formula & theory & remark & hopping rate per path in the easiest direction at 25 °C [s⁻¹] & hopping rate per path in the easiest direction at 100 °C [s⁻¹] & hopping rate per path in the easiest direction at 250 °C [s⁻¹] & hopping rate per path in the easiest direction at 400 °C [s⁻¹] \\
\hline
a single Mn adatom on Si(111), with one F on each top Si atom & transition-state theory on PBEsol with r2SCAN+rVV10's prefactor & the same calculation in r2SCAN+rVV10 missed its lab check on barriers; functionals disagree on its spin; an idealized termination & 1.7e+09 & 7.1e+09 & 3.6e+10 & 9e+10 \\